Calculated properties

Formula	System	Functional	Remark	Segregation energy from a substitutional site in bulk IrAl (negative if bound) (most stable site) [eV]
Σ3 (112)[1-10] symmetric tilt CSL boundary in CsCl-type IrAl with Ir substituted by Mo	one solute per 0.88 nm² of boundary area	RPBE	not checked against measurements	0.14